Simulation summary

We ran optB88-vdW//rev-vdW-DF2 on ring cleavage of surface-bound cyclo[CCCH(O)CHCH] to give the open-chain species CCHCHCH(C)O* on Ru(10-11) (remark: the same calculation in rev-vdW-DF2 missed its lab check; the saddle has no imaginary mode on a rigid slab; DFT didn't follow the whole path) and found that its transition-state energy relative to the adsorbed reactant is 0.35 eV. When Al(C2H5)3* → Al(C2H5)2* + C2H5* on acac-precovered, Al-terminated θ-CuAl2(001) (2.2 acac/nm²) (1.83 nm² cell, acac: acetylacetonate) is calculated with rev-vdW-DF2 (remark: this method missed its lab check on clean surfaces' barriers; the surface itself rearranges; the layer rearranges into a higher form than its reference, and a lower one may exist; the layer has a lower arrangement that the search missed; only an estimate, as no saddle converged), the transition-state energy relative to the adsorbed reactant is 0.53 eV.